Computed values

Calculations on an H atom (neighbours Zn at 1.67 Å (which has 3 O), Zn at 1.68 Å (3 O); nearest O at 2.52 and 2.65 Å) at an O vacancy holding one H (charge 0; as H on metal; the missing O was bonded to 1 Ga and 3 Zn; nearest metals Zn at 1.7 Å, Zn at 2.0 Å, Ga at 2.2 Å, Zn at 2.7 Å and Zn at 3.0 Å) in Ga-Zn-O in the amorphous phase (Ga:Zn at. ratio 1:1) with LAK on r2SCAN geometries (remark: not checked against measurements; a learned potential made the glass; it may ionize in a larger cell; this form is never the stable one in HSE06) yield an isotropic hyperfine coupling a_iso(¹H) of 25.2 MHz, a principal value of A(¹H) with the smallest magnitude of 23.7 MHz, a principal value of A(¹H) with the second-largest magnitude of 23.9 MHz and a largest-magnitude principal value of the ¹H hyperfine tensor of 27.9 MHz.
With r2SCAN meta-GGA, we obtain for an H atom (neighbours Zn at 1.52 Å (which has 3 O), Zn at 2.11 Å (4 O); nearest O at 2.14 and 2.54 Å) at an O vacancy with one H 2.8 Å away (charge 0; as H on metal; the missing O was bonded to 1 Ga and 3 Zn; the metals nearest to the vacant site are Zn at 1.9 Å, In at 2.2 Å, Zn at 2.6 Å, Zn at 2.7 Å and Zn at 3.1 Å) in amorphous InGaZnO4 generated with a cooling rate of 3 K/ps (remark: not checked against measurements; a learned potential made the glass; it may ionize in a larger cell; this form is never the stable one in HSE06) an isotropic hyperfine coupling a_iso(¹H) of 41.6 MHz, a principal value of A(¹H) with the smallest magnitude of 40.2 MHz, a principal value of A(¹H) with the second-largest magnitude of 40.9 MHz and a largest-magnitude principal value of the ¹H hyperfine tensor of 43.6 MHz.